Computed values

formula & theory & reaction entropy at 298 K and 1 bar [J/(mol K)] & zero-point contribution to the reaction enthalpy [kJ/mol] \\
\hline
the gas-phase ligand exchange WCl5 + Al(C2H5)3 → W(C2H5)Cl4 + Al(C2H5)2Cl & ωB97X-D3(BJ) & 7.7 & 4.6 \\